Simulation summary

Compound; Symmetry; Case; Functional; Workfunction [eV]
sudburyite (PdSb); P63/mmc; (10-11) surface; r2SCAN meta-GGA; 4.7
monoclinic BaBi3(100); No. 12; -; r2SCAN meta-GGA; 3.7
tetragonal Mn3Co4Al(100); No. 139; -; r2SCAN meta-GGA; 4.5
tetragonal LaNiAs2(110); No. 119; NSP calculation; r2SCAN meta-GGA; 3.4
monoclinic Y4Se3S2(101); No. 12; -; DFT (PBEsol); 3.4
rhombohedral Hf2ZnAl3(11-20); No. 166; -; r2SCAN meta-GGA; 4.3
orthorhombic Gd2Ni2In(010); No. 65; -; r2SCAN meta-GGA; 3.7
Ca2Au6Ge3; P-62m; (10-10) surface, another cut; r2SCAN meta-GGA; 4.4
rhombohedral Tl2Hf5N3(01-15); No. 166; -; r2SCAN meta-GGA; 3.6
HfTi2C2; R-3m; (01-15) surface; r2SCAN meta-GGA; 3.7
tetragonal RhCuBe2(112); No. 123; -; r2SCAN meta-GGA; 4.5
Cr3Si-type Mo3Pt(310); -; -; r2SCAN meta-GGA; 4.4
hexagonal Na2CdSn(0001); No. 194; -; r2SCAN+rVV10; 2.0
cubic CuCdSb(110); No. 216; -; r2SCAN meta-GGA; 4.5
tetragonal TiFePt2(213); No. 139; -; r2SCAN meta-GGA; 4.2
orthorhombic CaAg2Bi2(041); No. 63; -; r2SCAN+rVV10; 4.1